DFT results

| compound | symmetry | case | method | result |
|---|---|---|---|---|
| TiMoN2 | Pmm2 | - | DFT-LDA | volume 9 Å³ per atom |
| In2AlSb2As | P3m1 | +2.4% biaxial strain in the (0001) plane | DFT (PBEsol) | volume 31 Å³ per atom |
| La2NiSiS6 | P4/mmm | at 15 GPa | DFT (PBEsol) | lattice constant a 4.361 Å; lattice constant c 8.676 Å; density 5.606 g/cm³; mean distance to the nearest neighbour 2.339 Å; shortest distance from S to its first shell of neighbours 2.166 Å; longest distance from S to its first shell of neighbours 2.180 Å |
| WMo7Ir5Pt3 | Pm | +2% uniaxial strain along [001], other dimensions held | DFT (PBEsol) | density of states within about 0.4 eV of the Fermi level 0.608 states/eV per atom; energy relative to the unstrained cell 9.848 meV/atom; uniaxial stress, positive in tension 10.78 GPa |